DFT results

rhombohedral Al<sub>2</sub>In<sub>4</sub>P<sub>3</sub>Sb<sub>2</sub>As in R3 | HSE06 | lattice constant a: 7.306 Å | cell parameter along the c axis: 21.01 Å | ρ<sub>calc</sub>: 4.744 g/cm³ | mean NN distance: 2.553 Å | min. Sb–1NN distance: 2.650 Å | distance from Sb to its farthest first-shell neighbor: 2.761 Å
orthorhombic Ni<sub>4</sub>PdPtRu<sub>2</sub> in Pmm2 | r2SCAN | lattice constant a: 3.682 Å | b lattice parameter: 3.745 Å | cell parameter along the c axis: 7.256 Å | ρ<sub>calc</sub>: 12.26 g/cm³ | mean NN distance: 2.536 Å | min. Ni–1NN distance: 2.483 Å
TaMo3Ru10Co2 in I4/mmm, at 10 GPa | r2SCAN | lattice constant a: 5.341 Å | cell parameter along the c axis: 14.96 Å | ρ<sub>calc</sub>: 12.43 g/cm³ | mean NN distance: 2.618 Å | min. Ru–1NN distance: 2.598 Å | distance from Ru to its farthest first-shell neighbor: 2.724 Å
orthorhombic La<sub>3</sub>MgN in Pmmm, ε<sub>biax</sub> = -3% in the (010) plane | r2SCAN | lattice constant a: 3.595 Å | b lattice parameter: 5.280 Å | cell parameter along the c axis: 7.122 Å | ρ<sub>calc</sub>: 5.588 g/cm³ | mean NN distance: 2.746 Å | min. N–1NN distance: 2.509 Å
orthorhombic MgCaSr<sub>2</sub>Cl<sub>8</sub> in Cmmm, ε<sub>biax</sub> = -1% in the (100) plane | HSE06 | lattice constant a: 9.189 Å | b lattice parameter: 9.085 Å | cell parameter along the c axis: 8.317 Å | ρ<sub>calc</sub>: 2.503 g/cm³ | mean NN distance: 2.636 Å | min. Cl–1NN distance: 2.537 Å
hexagonal SiSn in P6<sub>3</sub>mc | r2SCAN | lattice constant a: 4.237 Å | cell parameter along the c axis: 6.993 Å | ρ<sub>calc</sub>: 4.484 g/cm³ | mean NN distance: 2.600 Å
rhombohedral Ga<sub>2</sub>Co<sub>4</sub>FeMn in R3m, ε<sub>biax</sub> = +2.4% in the (11-20) plane | PBEsol | lattice constant a: 4.039 Å | cell parameter along the c axis: 40.12 Å | ρ<sub>calc</sub>: 8.723 g/cm³ | mean NN distance: 2.423 Å | min. Ga–1NN distance: 2.414 Å | distance from Ga to its farthest first-shell neighbor: 2.953 Å
orthorhombic Pt<sub>5</sub>Pd<sub>3</sub>Fe in Imm2, FM spin arrangement | r2SCAN | lattice constant a: 3.891 Å | b lattice parameter: 8.299 Å | cell parameter along the c axis: 8.280 Å | ρ<sub>calc</sub>: 16.78 g/cm³ | mean NN distance: 2.713 Å
rhombohedral In<sub>4</sub>GaAsSb<sub>4</sub> in R3m | r2SCAN | lattice constant a: 4.525 Å | cell parameter along the c axis: 55.46 Å | ρ<sub>calc</sub>: 5.526 g/cm³ | mean NN distance: 2.744 Å
tetragonal Pt<sub>3</sub>Co<sub>3</sub>MoTi in P-4m2, ε<sub>biax</sub> = -0.75% in the (001) plane | PBEsol | lattice constant a: 3.709 Å | cell parameter along the c axis: 7.642 Å | ρ<sub>calc</sub>: 14.31 g/cm³ | mean NN distance: 2.611 Å | min. Pt–1NN distance: 2.598 Å | distance from Pt to its farthest first-shell neighbor: 2.728 Å
Cd4SnO5 in R3m, at 8 GPa | r2SCAN | lattice constant a: 3.620 Å | cell parameter along the c axis: 40.24 Å | ρ<sub>calc</sub>: 7.075 g/cm³ | mean NN distance: 2.147 Å | mean bond length between the Sn site and its 4 nearest neighbours: 2.113 Å
orthorhombic Co<sub>4</sub>SiGe in Pmn2<sub>1</sub> | r2SCAN | lattice constant a: 3.754 Å | b lattice parameter: 4.935 Å | cell parameter along the c axis: 7.059 Å | ρ<sub>calc</sub>: 8.545 g/cm³ | mean NN distance: 2.322 Å
tetragonal Ni<sub>2</sub>CuTi<sub>5</sub> in I4/mmm | r2SCAN | lattice constant a: 6.091 Å | cell parameter along the c axis: 6.155 Å | ρ<sub>calc</sub>: 6.114 g/cm³ | mean NN distance: 2.647 Å
Pb7S3Se3Te in R3m, -1% biaxial strain in the (0001) plane | r2SCAN | lattice constant a: 4.299 Å | cell parameter along the c axis: 75.20 Å | ρ<sub>calc</sub>: 7.909 g/cm³ | mean NN distance: 3.039 Å | min. Te–1NN distance: 3.211 Å | distance from Te to its farthest first-shell neighbor: 3.211 Å
Ag2Zn3Al3 in R32 | r2SCAN | lattice constant a: 7.093 Å | cell parameter along the c axis: 8.692 Å | ρ<sub>calc</sub>: 6.482 g/cm³ | mean NN distance: 2.580 Å
tetragonal AgZrSc<sub>4</sub> in P4/mmm, ε<sub>biax</sub> = +0.8% in the (001) plane | r2SCAN | lattice constant a: 3.266 Å | cell parameter along the c axis: 13.07 Å | ρ<sub>calc</sub>: 4.515 g/cm³ | mean NN distance: 3.076 Å | min. Zr–1NN distance: 3.198 Å | distance from Zr to its farthest first-shell neighbor: 3.266 Å
tetragonal Co<sub>4</sub>Ag in I4/m, ε<sub>biax</sub> = +1.5% in the (001) plane | PBEsol | lattice constant a: 5.758 Å | cell parameter along the c axis: 3.540 Å | ρ<sub>calc</sub>: 9.723 g/cm³ | mean NN distance: 2.441 Å | min. Ag–1NN distance: 2.567 Å | distance from Ag to its farthest first-shell neighbor: 2.607 Å
tetragonal ZnSc<sub>2</sub>GdN in P4/mmm | PBEsol | lattice constant a: 4.381 Å | cell parameter along the c axis: 4.736 Å | ρ<sub>calc</sub>: 5.965 g/cm³ | mean NN distance: 2.407 Å | min. Sc–1NN distance: 2.191 Å | distance from Sc to its farthest first-shell neighbor: 2.191 Å
rhombohedral PbIn<sub>2</sub>CaCl<sub>6</sub> in R3 | HSE06 | lattice constant a: 7.690 Å | cell parameter along the c axis: 19.25 Å | ρ<sub>calc</sub>: 3.485 g/cm³ | mean NN distance: 2.852 Å
scheelite-type SmAsO<sub>4</sub> | PBEsol | lattice constant a: 5.081 Å | cell parameter along the c axis: 11.30 Å | ρ<sub>calc</sub>: 6.586 g/cm³ | mean NN distance: 1.825 Å
triclinic C<sub>9</sub>H<sub>9</sub>NO<sub>2</sub> in P-1, ε<sub>biax</sub> = +1.2% in the (001) plane | HSE06+D3 | lattice constant a: 7.384 Å | b lattice parameter: 8.220 Å | cell parameter along the c axis: 8.216 Å | ρ<sub>calc</sub>: 1.413 g/cm³ | mean NN distance: 1.132 Å | min. N–1NN distance: 1.010 Å
orthorhombic HRhS<sub>2</sub> in Pmn2<sub>1</sub>, ε<sub>biax</sub> = -1.6% in the (010) plane | HSE06+D3 | lattice constant a: 3.467 Å | b lattice parameter: 7.956 Å | cell parameter along the c axis: 4.518 Å | ρ<sub>calc</sub>: 4.478 g/cm³ | mean NN distance: 1.826 Å | min. Rh–1NN distance: 2.311 Å
trigonal Zn<sub>2</sub>Ag<sub>2</sub>Sr<sub>3</sub>P<sub>4</sub> in P-3m1 | r2SCAN | lattice constant a: 4.290 Å | cell parameter along the c axis: 15.39 Å | ρ<sub>calc</sub>: 4.965 g/cm³ | mean NN distance: 2.656 Å
rhombohedral Y<sub>5</sub>N in R-3m | r2SCAN | lattice constant a: 3.538 Å | cell parameter along the c axis: 44.75 Å | ρ<sub>calc</sub>: 4.710 g/cm³ | mean NN distance: 2.988 Å | min. Y–1NN distance: 2.439 Å | distance from Y to its farthest first-shell neighbor: 3.778 Å